Calculated properties

Within HSE06, Al substituting for Hf at the (-111) twin boundary in monoclinic HfO2 (charge -1, one solute atom per 1.32 nm²) (remark: not checked against measurements; no finite-size charge correction; the two grains differ in potential) is found to have an energy of the solute at its most stable segregation site minus that on a substitutional site in bulk HfO₂ of -0.65 eV.